{"formula": "OTe", "sg": "P2₁2₁2₁", "xc": "r2SCAN+rVV10", "net magnetic moment μ [μB per atom]": 0.00}
{"formula": "Cs₈Ga₇H₄O₂₀Tc", "sg": "P1", "xc": "r2SCAN+rVV10", "net magnetic moment μ [μB per atom]": 0.00}
{"formula": "In₂O₆W", "sg": "P4₂/mnm", "xc": "DFT-r2SCAN", "net magnetic moment μ [μB per atom]": 0.00}
{"formula": "MnFeGa2", "sg": "I4/mmm", "xc": "DFT-r2SCAN", "net magnetic moment μ [μB per atom]": 0.00}
{"formula": "Ga₂NiS₅Sc", "sg": "R3m", "xc": "r2SCAN+rVV10", "net magnetic moment μ [μB per atom]": 0.12}
{"formula": "CIn₂", "sg": "P2", "xc": "DFT-r2SCAN", "net magnetic moment μ [μB per atom]": 0.00}
{"formula": "FMn", "sg": "P4̄m2", "xc": "r2SCAN+U+rVV10", "net magnetic moment μ [μB per atom]": 0.00}
{"formula": "Mn₂Na₂Ni₃O₁₀Sn₂", "sg": "P1̄", "xc": "PBE0", "net magnetic moment μ [μB per atom]": 0.00}
{"formula": "La3Si3Sb", "sg": "Cmcm", "xc": "DFT-r2SCAN", "remark": "the magnetic order is undecided", "net magnetic moment μ [μB per atom]": 0.05}
{"formula": "CuMg₄Mo₆N₁₂", "sg": "P312", "xc": "DFT-PBEsol", "net magnetic moment μ [μB per atom]": 0.00}
{"formula": "Na3Sn", "sg": "Fm-3m", "xc": "DFT-r2SCAN", "net magnetic moment μ [μB per atom]": 0.00}
{"formula": "CuF₇KV", "sg": "C2/c", "xc": "r2SCAN+U", "net magnetic moment μ [μB per atom]": 0.00}